Computed values

[r2SCAN meta-GGA] Ge1 In1 Pt5 [#123], point defect Ir_Pt (12-fold site), substitution level 1/20: mean density of states in a window of roughly ±0.4 eV centred on E_F = 0.511 states/eV per atom